DFT results

Calculations on the gas-phase reaction Zr(OMe)3(OiPr) → Zr(OMe)2(OiPr) + OMe with r²SCAN-D4//PBE0-D3(BJ) (remark: not checked against measurements) yield a DH_298 (bond dissociation enthalpy) of 443.2 kJ/mol.
Calculations on the gas-phase reaction BMe2(NMe2) → BHMe2 + MeN=CH2 with transition-state theory on ωB97M-V//PBE0-D3(BJ) (remark: not checked against measurements) yield a log10(k∞/s⁻¹) at 200 °C of -14.5, a log10(k∞/s⁻¹) at 300 °C of -9.6 and a log10(k∞/s⁻¹) at 400 °C of -6.2.
Calculations on the gas-phase dissociative ionization e⁻ + MoCp2(NH2)2 → MoCp(NH2)2⁺ + Cp + 2 e⁻ with PBE0-D3(BJ)//ωB97X-D3(BJ) (remark: not checked against measurements; a ground state's spin is unsure) yield a thermochemical onset at 0 K of 8.13 eV.
With r²SCAN+rVV10, we obtain for the band of the symmetric Ru-C stretch of CH3 bonded to three Ru (mixed with the skeletal bend at Ru bonded to C and 9 Ru; one mode per cell) at the reacting site before the step Me* + H* → CH4 (earlier: CH4 dissociates at a bond to H) on bare Ru(0001) (1.0 nm² cell) an average length of the bonds undergoing the stretching vibration of 2.284 Å, a Cartesian interatomic force constant along the bond of 2.2 eV/Å² and a contribution of the assigned motion to the band of 43 %.
Calculations on a freestanding ZrO2 membrane with (100) faces and 2 cation layers, derived from the centrosymmetric Pbcn polymorph (indexed on a 5.0 × 5.6 × 5.2 Å cell, bare) with LDA on r²SCAN+rVV10 geometries (remark: not checked against measurements; the Pbcn crystal isn't quite a minimum; the film left that phase as it relaxed, and what it became depends on the search) yield a surface excess energy per unit area relative to the parent crystal, averaged over both sides of 1.367 J/m2, an energy with respect to the bulk monoclinic (P21/c) phase of 1439.6 meV per cation and a magnitude of the vacuum-level step across the film of 0.00 eV.
Calculations on the aqueous-phase hydrolysis of the Si-Ge linkage by water in the SiF3-GeH3 cluster representing SiGe (3 further explicit waters, in pure water, associative path) with LC-ωPBE-D3(BJ)/SMD//B3LYP-D4 (remark: this method missed its lab check; ωB97M-V's barriers for Ge and SiGe are far above those from measured etch rates) yield a Gibbs free energy barrier at 25 °C (largest rise from the reactants or any preceding minimum) of 94.3 kJ/mol and a log10 of the reaction rate per bond in 1/s from the Eyring equation for pure water at 25 °C of -3.7.
Calculations on wurtzite-type Al0.67Sc0.33N doped with titanium on 2.08% of the cation sites and carbon on 2.08% of the anion sites (stress-free, one quasi-random Al31Sc16TiCN47 cell, uniform polarization reversal through the layered hexagonal structure) with DFT (PBEsol) (remark: the same calculation in r2SCAN+rVV10 missed its lab check; real films switch at far lower fields) yield a forward intrinsic coercive field (maximum-slope estimate from the switching path) of 8.3 MV/cm and an intrinsic coercive field from the maximum slope of the switching path, backward of 7.9 MV/cm.
With r²SCAN-D4//ωB97X-D3(BJ), we obtain for the splitting of a free RuOBr3 molecule into neutral RuBr3 and O fragments (remark: not checked against measurements) a bond strength (BDE, 0 K) of 4.58 eV.